DFT results

La-for-Ru substitution in a stack of amorphous Al₂O₃ between Ru(0001) electrodes, electrode plane in contact with the oxide, interface 1, first shell of 1 O + 9 Ru, defect coverage 10.5×10¹³ cm⁻²; GGA-PBEsol (remark: one site in one model); net Bader charge of the La atom 1.35 e
substitutional La_Ti in the a-Al₂O₃-based stack between TiN(001) electrodes, O excess 5.2 nm⁻², 1.4 Å from the outermost atomic plane of the electrode at interface 1, coordinated by 5 N and 1 O, 8.6×10¹³ cm⁻²; GGA-PBEsol (remark: one site in one model; the defect moves or rebonds away from this site); net Bader charge of the La atom 2.01 e